{"formula": "MgPd3Sc2", "sg": "P-3m1", "case": "(10-10) slab, 11.9-Å-thick slab", "xc": "vdW-DF3-opt1", "work function φ [eV]": 3.79}
{"formula": "MoSi2C3", "sg": "P63mc", "case": "neutral C vacancy (next to 4 Si), 48-atom cell", "xc": "DFT-r2SCAN", "average outward breathing displacement of the defect's nearest neighbours [Å]": 0.210, "largest displacement magnitude among host-lattice atoms [Å]": 0.629}
{"formula": "AsC2InTa4", "sg": "P-6m2", "xc": "HSEsol", "density of states within about 0.4 eV of the Fermi energy [states/eV per atom]": 0.318}
{"formula": "Al6Rh5Ru", "sg": "Immm", "xc": "r2SCAN+D3(BJ)-ATM", "formation energy [eV per atom]": -1.14}
{"formula": "Nb3Ti", "sg": "Fm-3m", "xc": "r2SCAN+SOC", "V/N [Å³ per atom]": 17.7}
{"formula": "Ga2In4Se3Te3", "sg": "Cm", "case": "point defect As_Te (next to 2 Ga and 1 In), substitution level 1/9", "xc": "HSE06+D3(BJ)", "calculated largest eigenvalue gap in the neighborhood of the Fermi level [eV]": 0.678, "calculated HOMO-LUMO gap [eV]": 0.000}
{"formula": "Co2Sc3Zn3", "sg": "P-62m", "xc": "M11-L", "density of states within about 0.4 eV of the Fermi energy [states/eV per atom]": 0.831}
{"formula": "InSn5Y8", "sg": "I-4", "xc": "DFT-HSE06", "density of states within about 0.4 eV of the Fermi energy [states/eV per atom]": 0.392}
{"formula": "F8SiSr2", "sg": "C2/m", "xc": "PET-MAD-S 1.6 (machine-learned potential)", "frequency of the lowest Γ-point optical mode (negative values denote imaginary frequencies) [cm^-1]": 86.13}
{"formula": "Ag2Cu4In3PdSn2", "sg": "Pm", "xc": "DFT-HSE06", "remark": "doubtful: it includes the strain energy of another functional's geometry", "formation energy [eV per atom]": 0.00}
{"formula": "Al2AsBi", "sg": "I-42d", "case": "(110) slab, 10.6-Å-thick slab", "xc": "HSE12+SOC", "calculated minimum direct energy gap [eV]": 1.429}
{"formula": "Al4Ni3Ru2Ti", "case": "(110) surface slab, ≈8 Å thick, Al → Si substitution at the outermost Al sites", "xc": "DFT-PBEsol", "work function φ [eV]": 4.75}
{"formula": "MgPdGa", "sg": "I4mm", "xc": "DFT-r2SCAN", "formation energy [eV per atom]": -0.57}
{"formula": "NiSi2", "sg": "I4/mmm", "case": "point defect Va_Si^{0}, 24-atom supercell at -0.75% equibiaxial strain parallel to (001), Ni-rich growth conditions", "xc": "DFT (LDA)", "remark": "doubtful: it includes the strain energy of another functional's geometry", "E_form [eV]": 0.57}
{"formula": "WNi3Zn2", "sg": "P4/mmm", "case": "(110) surface, 3.8 Å film", "xc": "HSE12s", "calculated band-gap energy [eV]": 0.00}
{"formula": "In2La4O", "sg": "I4/mmm", "case": "point defect Va_O^{0}, relative to the pure elements, supercell of 35 atoms", "xc": "MACE-MPA-0 (machine-learned potential)", "E_form [eV]": 6.32}